When an O vacancy near the interface of a-Al<sub>2</sub>O<sub>3</sub> on ML WSe<sub>2</sub> (distance to interface 1 = 1.7 Å, in a-Al<sub>2</sub>O<sub>3</sub>, Al coordination number 3) is calculated with HISS (remark: one site in one model; one charge is only metastable; the same calculation in HSE06 missed its lab check), the (+1/0) charge transition level above the VBM of monolayer WSe<sub>2</sub> is -0.06 eV.